Q: What does GGA-PBEsol give for RhCuCo4Ti2 [P4/mmm]?
A: The magnetic moment per atom is 0.11 μ_B/atom.

Task: estimate the PBEsol+SOC result for RhCoFe4 [F-43m].
Answer: magnetic moment per atom 1.84 μ_B/atom

Task: estimate the MS-B86bl result for rutile vanadium(IV) oxide (strained +2.25% in shear between [110] and [001]).
Answer: magnetic moment per atom 0.33 μ_B/atom

Q: What does LDA+U give for GdPdSn [P-62m] (on the lattice of GdPdAl)?
A: The magnetic moment per atom is 2.39 μ_B/atom.

Task: estimate the r²SCAN result for NiPtCo6 [C2/m] (uniaxial strain ε = +2.4% along [100]).
Answer: magnetic moment per atom 1.54 μ_B/atom

Task: estimate the HISS result for alpha-nickel(II) molybdate [C2/m].
Answer: magnetic moment per atom 0.33 μ_B/atom

Task: estimate the GGA-PBEsol result for GaAlV6 [P-4m2] (-1.5% biaxial (001) strain at constant perpendicular cell length).
Answer: magnetic moment per atom 0.08 μ_B/atom

Q: What does optB88-vdW give for Re2VS4Se2 [P3m1]?
A: The magnetic moment per atom is 0.09 μ_B/atom.

Task: estimate the r²SCAN result for Ni4PdCo2Ru [Pmmm].
Answer: magnetic moment per atom 1.09 μ_B/atom

Task: estimate the AM05 result for Ni5Co4Cu3 [Pmm2] (under 15 GPa pressure).
Answer: magnetic moment per atom 0.75 μ_B/atom

Task: estimate the LDA result for FeAu8 [I4/mmm].
Answer: magnetic moment per atom 0.34 μ_B/atom

Q: What does LDA give for ScU3Cu8Si8 [I4mm]?
A: The magnetic moment per atom is 0.30 μ_B/atom.

Q: What does r²SCAN give for Co2CrGe [P4/mmm] (-1.6% biaxial strain parallel to (110))?
A: The magnetic moment per atom is 1.00 μ_B/atom.

Q: What does HSE03 give for TiTe5 [Cmmm]?
A: The magnetic moment per atom is 0.24 μ_B/atom.

Q: What does GGA-PBEsol give for LiMn3O6 [C2/m]?
A: The magnetic moment per atom is 1.00 μ_B/atom.

Q: What does PBEsol+SOC give for CrC2 [P6/mmm] (remark: not the ground state)?
A: The magnetic moment per atom is 0.69 μ_B/atom.